compound; space group; system; method; remark; result; expt.
Zn₂Cu₄Y(101) surface; #139; thickness t = 11.6 Å; PBEsol; -; D(E) averaged from about 0.2 eV below to about 0.2 eV above EF 0.508 states/eV per atom; -
dithallium triselenide(010) surface; #15; thickness t = 12.6 Å; r²SCAN; -; calculated Eg^dir 1.047 eV; -
Mg2MnAu9; P4/mmm; neutral Au vacancy (site 1 of 4), 24-atom cell; HSE06; -; "degree of spin polarisation around EF -3.80 %; total spin magnetic moment of the cell 9.847 μB; maximum local spin moment 4.649 μB"; -
Ru₇Ta₅; #164; -; r²SCAN; -; mean atomic volume 16 A^3/atom; -
chalcopyrite zinc germanium diphosphide; #122; -; MACE-MPA-0 (machine-learned potential); -; formation energy per atom -0.2 eV/atom; formation enthalpy -96.7 kJ/mol
1T-silicon ditelluride; -; Ag replacing Si (Ag_Si), on 1 of 9 sublattice sites; r2SCAN+D3(BJ); -; "length of lattice vector a 3.785 Å; c 6.697 Å; doped-site bond distance d_avg, averaged over the 6 nearest neighbours 2.811 Å; relative change in mean atomic volume -0.325 %"; -
TaVB3; Cmcm; (001) surface, 4.6 Å film; PBEsol; -; WF 4.9 eV; -
ZrFeNiSi2; I-4m2; neutral Ni-on-Zr antisite, 25-atom cell; r2SCAN+SOC; -; D(E) averaged from about 0.4 eV below to about 0.4 eV above EF 0.572 states/eV per atom; -
rock-salt neodymium monophosphide(001) surface; -; thickness t = 5.8 Å; HSEsol; -; EA 3.7 eV; -
Mg14CuAl; P-6m2; neutral Mg vacancy (next to 2 Al and 10 Mg), 48-atom cell, from the pure elements; LDA; doubtful: it includes the strain energy of another functional's geometry; defect formation enthalpy ΔHf 1.0 eV; -
niobium(V) oxytriiodide; #5; Br replacing I (Br_I) (site 3 of 3), doped with 8.33% bromine; mBEEF; -; "calculated largest gap near EF 1.129 eV; calculated E_LUMO − E_HOMO 1.129 eV"; -
ZnB₂CrO₆; #148; -; r²SCAN; doubtful: the average over energy may be far from the value at the Fermi level itself, and can even change the other way; "D(E) averaged from about 0.4 eV below to about 0.4 eV above EF 0.196 states/eV per atom; degree of spin polarisation around EF 99.17 %"; -